Simulation summary

In experiments on Sr2GeSe4 (orthorhombic, Ama2), the density is 4.66 g/cm³ (calculated from lattice parameters). We ran r2SCAN+rVV10 on Sr2GeSe4 (P21, no. 4) and found that its crystallographic density D_x is 4.71 g cm⁻³, its energy above the convex hull of competing phases is 7 meV per atom and its E_coh is 4.19 eV atom⁻¹.